formula, system, functional, remark, co-adsorption energy of both molecules before reaction (negative if bound) [eV]
a-SiO2 (4.1 OH/nm²), "etch step (*O)3SiF + HF(g) + iPrOH(g) → (*O)2SiF2 + *OH + CH3(CH(CH3)(OH))(g) (HF breaking the Si-O back bond, with iPrOH as the proton's relay), Si site, starting coordination 1 F (1.58 Å) + 3 O (1.60, 1.61, 1.63 Å), rupture of the 1.61 Å bond, lateral cell area 1.45 nm²", rev-vdW-DF2//r2SCAN+rVV10, "not checked against measurements; one patch of a glass that a learned potential made; one site of one small amorphous model; the reference surface relaxed to a lower form; the surface is metastable, as it has a lower form", -1.45
β-Si3N4(0001) with 6.0 NH2 and 6.0 NH per nm², "etch step (*N)2(*NH)Si(NH2) + HF(g) + MeOH(g) → (*N)2(*NH)SiF + CH3OH(g) + NH3(g) (HF replacing NH2, with MeOH as the proton's relay), 1.50 nm² cell", rev-vdW-DF2//r2SCAN+rVV10, not checked against measurements; a proton is already shared or passed in the adsorbed state; other bonds change too, -1.38